First-principles data

SiOCH model surface of methylated a-SiO2 (2.8 Si-CH3/nm², 1.4 OH/nm²), reaction C-H* + RuO4 → C-(RuO4·H)* at a full inhibitor layer of (dimethylamino)dimethyl(octyl)silane (bound by SiMe2(nOct)(NMe2) + H* → SiC10H23* + C2H7N; 0.7 per nm²), simulation cell cross-section 1.45 nm²
functional: HSE06-D3(BJ)//r2SCAN+rVV10
remark: not checked against measurements; an unconfirmed saddle; one patch of a glass that a learned potential made; the slab may have a lower form
transition-state energy relative to the separated reactants: 0.70 eV
transition-state energy relative to the adsorbed state: 1.16 eV
ΔETS, inhibited minus uninhibited surface, each at its best site: 0.10 eV

amorphous Al2O3 with 7.2 OH per 100 Å² of surface, reaction Ru(tmm)(CO)3 → Ru(tmm)(CO)2* + CO (Ru(tmm)(CO)3 = tricarbonyl(trimethylenemethane)ruthenium) at a full inhibitor layer of acetic acid (bound by AcOH + OH* → C2H3O2* + H2O; 5.4 per nm²), simulation cell cross-section 1.11 nm²
functional: HSE06-D3(BJ)//r2SCAN+rVV10
remark: not checked against measurements; a higher saddle may lie on the way; a surface atom is drawn up, over an unknown barrier; an unconfirmed saddle; one patch of a glass that a learned potential made; the reference layer relaxed to a lower form; the slab has a lower form
transition-state energy relative to the separated reactants: 2.72 eV
transition-state energy relative to the adsorbed state: 3.23 eV
ΔETS, inhibited minus uninhibited surface, each at its best site: 1.97 eV

Si36N22C28H54 model of a-SiCN:H at 39 at% H, reaction Si-H + H2O → Si-OH + H2 of one molecule with one Si-H bond, one representative site: d(Si–H) = 1.5 Å, attacked Si neighbors 1 H + 1 N + 2 C, leaving H neighbors 1 Si
functional: PBE0-D3(BJ) on r2SCAN+rVV10 geometries
remark: barely checked against measurements; the glass is a bond-switching model; probably about 0.2 eV too low, to judge by coupled cluster on molecules
saddle-point energy (isolated molecule + pristine glass taken as zero): 1.58 eV
activation energy Ea from the lowest-energy pre-reaction state at the bond: 2.02 eV

W(110) (clean surface), reaction [C4H7O]* + MoO2Cl2 → Cl* + [C4H7O]MoO2Cl* at a full inhibitor layer of butanal (bound by butanal → C4H7O* + ½ H2; 4.0 per nm²), simulation cell cross-section 1.48 nm²
functional: r2SCAN+rVV10
remark: not checked against measurements; a higher saddle may lie on the way
transition-state energy relative to the separated reactants: -0.64 eV
transition-state energy relative to the adsorbed state: 0.98 eV

amorphous HfO2 with 6.7 OH per 100 Å² of surface, reaction O-H* + HfCl4 → O-HfCl3* + HCl at a full inhibitor layer of trimethoxy(propyl)silane (bound by Si(nPr)(OMe)3 + H* → SiC5H13O2* + CH4O; 2.5 per nm²), less one molecule per cell,, simulation cell cross-section 1.19 nm²
functional: ωB97M-V//r2SCAN+rVV10
remark: not checked against measurements; one patch of a glass that a learned potential made
transition-state energy relative to the separated reactants: -1.09 eV
transition-state energy relative to the adsorbed state: 0.76 eV
ΔETS, inhibited minus uninhibited surface, each at its best site: 0.51 eV
reaction energy with the products still adsorbed, referenced to the separated reactants: -1.57 eV
net reaction energy with reactants and products at infinite separation: -1.17 eV

Ru(0001) (clean surface), reaction HfCp(NMe2)3 → C11H22HfN3* + H* (by C-H scission; HfCp(NMe2)3 = (cyclopentadienyl)tris(dimethylamido)hafnium) at a full inhibitor layer of C6H6 (bound by C6H6 → C6H6*; 2.5 per nm²), simulation cell cross-section 1.57 nm²
functional: r2SCAN+rVV10
remark: not checked against measurements; the inhibitors move aside, over an unknown barrier
transition-state energy relative to the separated reactants: 1.01 eV
transition-state energy relative to the adsorbed state: 1.83 eV
ΔETS, inhibited minus uninhibited surface, each at its best site: 4.06 eV

bare Cu(111), reaction Ru(tmm)(CO)3 → Ru(tmm)(CO)2* + CO* (Ru(tmm)(CO)3 = tricarbonyl(trimethylenemethane)ruthenium) at a full inhibitor layer of 1,3-dimethylimidazol-2-ylidene (bound by IMe → C5H7N2* + ½ H2; 3.4 per nm²), less one molecule per cell,, 1.48 nm² cell
functional: rev-vdW-DF2//r2SCAN+rVV10
remark: not checked against measurements; the inhibitors move aside, over an unknown barrier
transition-state energy relative to the separated reactants: 0.91 eV
transition-state energy relative to the adsorbed state: 1.32 eV
ΔETS, inhibited minus uninhibited surface, each at its best site: 0.97 eV
reaction energy with the products still adsorbed, referenced to the separated reactants: 0.30 eV

amorphous Si3N4 substrate covered with NH2 at 4.3 per nm² and NH at 4.3 per nm², etch step (*N)2(*NH)Si(NH2) + HF(g) + HF(g) → (*N)(*NH)SiF(NH2) + *NH + HF(g) (HF breaking the Si-N back bond (to *N), with a second HF as the proton's relay), Si site with initial Si-N bond lengths of 1.71, 1.71, 1.81 and 1.85 Å, cleavage of the 1.81 Å bond, 1.16 nm² surface cell
functional: HSE06-D3(BJ)//r2SCAN+rVV10
remark: r2SCAN+rVV10 missed its lab check on barriers; a higher saddle may lie on the way; its edge-sharing tetrahedra may be unusually reactive; one patch of a glass that a learned potential made; one site of one small amorphous model; the surface is metastable, as it has a lower form
transition-state energy relative to the separated reactants: -0.12 eV
ΔE‡_rev (adsorbed products → TS): 1.60 eV

amorphous TiO2 with 4.1 OH per 100 Å² of surface, reaction O-H* + MoCl5 → O-MoCl4* + HCl at a full inhibitor layer of acetylacetone (enol) (bound by Hacac + OH* → C5H7O2* + H2O; 2.0 per nm²), simulation cell cross-section 1.46 nm²
functional: r2SCAN+rVV10
remark: not checked against measurements; one patch of a glass that a learned potential made
transition-state energy relative to the separated reactants: -0.40 eV
transition-state energy relative to the adsorbed state: 0.49 eV
ΔETS, inhibited minus uninhibited surface, each at its best site: 0.58 eV
reaction energy with the products still adsorbed, referenced to the separated reactants: -1.26 eV
net reaction energy with reactants and products at infinite separation: -0.95 eV

clean (100) surface of TiN, reaction Ru(EtCp)(dmpd) → Ru(dmpd)* + EtCp* (Ru(EtCp)(dmpd) = (2,4-dimethylpentadienyl)(ethylcyclopentadienyl)ruthenium) at a full inhibitor layer of pyridine (bound by pyridine → C5H4N* + ½ H2; 4.5 per nm²), less one molecule per cell,, simulation cell cross-section 1.78 nm²
functional: r2SCAN+rVV10
remark: not checked against measurements; from a constrained structure, not a true saddle
transition-state energy relative to the separated reactants: 5.63 eV
ΔETS, inhibited minus uninhibited surface, each at its best site: 5.36 eV

Mo(110) (clean surface), reaction [C6H17N2Si]* + Mo(cht)(CO)3 → [C6H17N2Si]Mo(cht)(CO)2* + CO (Mo(cht)(CO)3 = tricarbonyl(cycloheptatriene)molybdenum) at a full inhibitor layer of bis(dimethylamino)dimethylsilane (bound by SiMe2(NMe2)2 → SiC6H17N2* + ½ H2; 2.0 per nm²), simulation cell cross-section 1.54 nm²
functional: r2SCAN+rVV10
remark: not checked against measurements; an unconfirmed saddle
transition-state energy relative to the separated reactants: 1.10 eV
transition-state energy relative to the adsorbed state: 1.83 eV